At the rVV10 level, C10H6In2F4N4 in No. 12 shows a computed band gap of 2.71 eV. According to HSE06, Mg6Ir2Ag in P-3m1 has a computed band gap of 0.00 eV. According to r2SCAN, SnSiO4 in No. 149 (+3% biaxial strain parallel to (0001), zero out-of-plane strain) has an energy relative to the unstrained cell of 18.49 meV/atom and a mean in-plane stress, positive in tension of 5.040 GPa. At the PBEsol level, MnCoPt6Ni6 in Cm shows a formation energy of 0.00 eV/atom. At the r2SCAN level, BaCaMnO4 in I4mm (+1.5% uniaxial strain along [001], other dimensions held) (remark: doubtful) shows a hole mass (harmonic mean over directions) of 1.392 m_e. At the GLLB-SC level, InAlSe2 in No. 122 (at a pressure of 0.5 GPa) shows an electron effective mass of 0.37 m_e. At the HSE06 level, CdZn4O5 in I4/mmm (+2% biaxial strain in the (001) plane) shows a volume of 10.8 Å³/atom. According to PBEsol, YHfNO2 in No. 24 (at a pressure of 20 GPa) has an electron effective mass of 0.52 m_e. According to PBEsol, Y3Sc3Ga2N8 in No. 160 (remark: without LO-TO splitting) has a highest zone-center phonon of 618 cm-1. At the PBEsol level, ZrGeSiN4 in No. 74 shows an electron effective mass of 0.36 m_e. According to rSCAN, HfMn2Sb2 in No. 139 has a magnetic moment of 1.42 μB/atom. According to PBEsol+DMFT, PtSnMoS6 in No. 156 has a largest lasting moment of a d shell in the paramagnet of 0.340 μB, a largest instantaneous moment of a d shell of 1.885 μB and a mass enhancement of the quasiparticles of 1.313. According to MACE-MPA-0 (machine-learned potential), Sb2S2Se in No. 71 has a formation energy of -0.18 eV/atom. At the LDA level, Zr3Pd2PtIn3 in No. 189 (constrained to the Ti3Pd2PtIn3 lattice) (remark: doubtful) shows a density of states within about 0.2 eV of the Fermi level of 0.653 states/eV per atom. According to BEEF-vdW, FeGe2 in I4/mcm (+3% uniaxial strain along [100]) (remark: doubtful: the average over energy may be far from the value at the Fermi level itself, and can even change the other way) has a density of states within about 0.2 eV of the Fermi level of 0.480 states/eV per atom. According to PBEsol, Re3FeCo4 in No. 139 has a magnetic moment of 0.00 μB/atom. At the MACE-MPA-0 (machine-learned potential) level, Hf3Ru2Ni in No. 139 (I4/mmm chemical order, 67% hetero-pairs) shows a formation energy of -0.65 eV/atom. According to PBEsol, Ta3Mn8Mg in No. 156 has a magnetic moment of 0.07 μB/atom. According to MVS, Mg2SnO4 in No. 12 (uniaxial strain ε = -0.75% along [100]) (remark: doubtful) has a hole mass (harmonic mean over directions) of 2.707 m_e. According to r2SCAN, AgMg5 in No. 140 has a volume of 22.4 Å³/atom. At the LDA level, Cs3RhClF5 in No. 8 (remark: doubtful: it includes the strain energy of another functional's geometry) shows a formation energy of -2.33 eV/atom. At the r2SCAN level, VRu2TiN4 in No. 156 shows a lattice constant a of 2.857 Å, a lattice constant c of 10.95 Å, a density of 7.660 g/cm³ and a mean distance to the nearest neighbour of 2.040 Å. At the PBEsol level, CdHgS2 in No. 160 (ε_biax = -0.75% in the (10-10) plane) shows an energy relative to the unstrained cell of 0.682 meV/atom and a mean in-plane stress, positive in tension of -0.582 GPa. At the PBEsol level, Ti4Ir2Si3Ge in No. 38 shows a volume of 14.6 Å³/atom.